Computed values

HSE06+D3(BJ) gives TaW$_3$S$_7$Te [P3m1, no. 156] a density of states within about 0.4 eV of the Fermi level of 0.170 states/eV per atom. DFT-PBEsol predicts that KLuS$_2$ [P6$_3$/mmc, no. 194] has an elastic Debye temperature of 292.7 K. DFT-PBEsol gives BeHg2ZnTe4 [P-4m2] a theoretical smallest direct gap of 0.396 eV. MACE-MPA-0 (machine-learned potential) predicts that CuTlTe2 [I-42d] has a volume of 32.3 Å³/atom. PET-OMAD-S (machine-learned potential) gives In$_3$P$_2$Sb [P31m, no. 157] a shear modulus (Hill average) of 24.30 GPa, a Young's modulus (Hill average) of 63.43 GPa, an elastic constant C11 of 86.80 GPa, an elastic constant C12 of 41.14 GPa, an elastic constant C13 of 31.80 GPa and an elastic constant C33 of 106.2 GPa. PET-OMat-S (machine-learned potential) gives Rb4CuAgP2 [Cm] a transverse speed of sound in a polycrystal of 1.427 km/s and an elastic Debye temperature of 150.6 K. DFT-PBEsol predicts that Ag$_3$NbS$_2$Se$_2$ [Cmm2, no. 35] has a bulk modulus of 28 GPa. DFT-r2SCAN gives RhInCu$_2$ [Pmm2, no. 25] a formation energy of -0.02 eV/atom.